Sn2PbCd2S5 (C2/m) by DFT-PBEsol (remark: doubtful: the cell and its end members may not have kept one structure) → energy of mixing from Pb3Cd2S5 and Sn3Cd2S5 in the C2/m structure 0.227 meV/atom